Computed values

DFT-LDA predicts that Sc2BiSbO8 (space group Immm) has a ΔH_mix relative to ScBiO4 (Cmmm) and ScSbO4 (Cmmm) of 1.623 meV atom⁻¹.